Computed values

ZrTaSi2C4 (P1) by optPBE-vdW (remark: doubtful: it includes the strain energy of another functional's geometry) → enthalpy of mixing ΔH_mix from the Cm end members TaSiC2 and ZrSiC2 -9.021 meV per atom